First-principles data

Within rev-vdW-DF2, SiH3CH3 adsorbed on silicon-terminated IrSi(011) (lattice axes b < a < c) with a precoverage of 5.1 F per nm² (A = 1.57 nm²) (remark: it may split as it lands) is found to have a shortest bond from adsorbate H to surface Ir of 1.85 Å, a C-H bond length within the adsorbate of 1.10 Å, a C-Si bond length within the adsorbate of 1.86 Å and a longest Si-H bond length within the adsorbate of 1.59 Å.